First-principles data

## F6LiNaTi (space group P312, No. 149)
WC results
remark: doubtful: it includes the strain energy of another functional's geometry
E_mix (ref. Li2TiF6 and Na2TiF6, both P-31m): 10.40 meV/atom